Calculated properties

1. Ca2NiN2 in I4/mmm, (001) surface, ending in Ca over N: r2SCAN on-site magnetic moment μ of the outermost Ni atoms 1.10 μ_B
2. HZO in Pc, No. 7, aluminum-lanthanum pair (Al(Hf)–La(Hf)), ordered mixed crystal: HSE06 (remark: the host may rearrange around Al_Hf–La_Hf(+2); the host may rearrange around Al_Hf(+1); the host may rearrange around La_Hf(+2)) association energy (Fermi level at the host's own trapped hole's level, energy cost of separating the pair) 1.30 eV